Simulation summary

rhombohedral AlTe in R3m; derived from diffusion Monte Carlo on cohesion (with LDA's fixed nodes) and from the RPA on formation and cohesion (on r2SCAN's orbitals); RPA underbinding in the cohesive energy: 0.17 eV atom⁻¹
monoclinic Cu$_{11}$O$_{6}$ in P2$_{1}$/c; r2SCAN; mass per unit volume: 7.17 g cm⁻³; cohesive energy of the solid: 3.98 eV atom⁻¹; density of states at the Fermi level: 0.224 per eV per atom
Ti2VN4 in Fd-3m; r2SCAN; rigidity modulus: 122 GPa; Young modulus: 317 GPa
MgWMo2Se6 in P-1; r2SCAN+rVV10; average volume per atom: 20 Å3/atom
monoclinic RbFeMoO$_{5}$ in P2$_{1}$; r2SCAN; formation energy: -2.0 eV atom⁻¹
In2Al3N5 in Cmc21; the RPA on the rivals' mixture (on r2SCAN's orbitals); energy above the mixture of competing phases (RPA): 25 meV/atom
triclinic Sn$_{3}$NbTe$_{5}$ in P1; r2SCAN+rVV10 (remark: the magnetic order is undecided); maximum on-site magnetic moment: 0.56 μB; magnetization: 0.04 T; absolute DOS spin polarization at E$_{F}$: 34 %; FM stabilisation energy against the most favourable competing order: 0.0 meV per magnetic atom
Zr3Co3GeSi2 in P-62m; r2SCAN; maximum on-site magnetic moment: 1.31 μB; magnetization: 0.00 T; absolute DOS spin polarization at E$_{F}$: 0.00 %; FM stabilisation energy against the most favourable competing order: -52 meV per magnetic atom
tetragonal Mn$_{4}$FeSiB$_{2}$ in I4/mcm; r2SCAN; rigidity modulus: 135 GPa; Young modulus: 324 GPa
tetragonal RuIr$_{2}$O$_{6}$(110) surface in P4$_{2}$/mnm; r2SCAN; E$_{vac}$ − E$_{F}$: 5.8 eV
monoclinic ScGaAl$_{2}$O$_{6}$ in Cm; G0W0 with the Bethe-Salpeter equation (from r2SCAN) (remark: estimated for the indirect exciton, with the direct one at 6.20 eV); theoretical G0W0+BSE optical gap: 6.10 eV
hexagonal CoAl$_{2}$ in P-62m; r2SCAN; total magnetic moment per atom: 0.0 μB/atom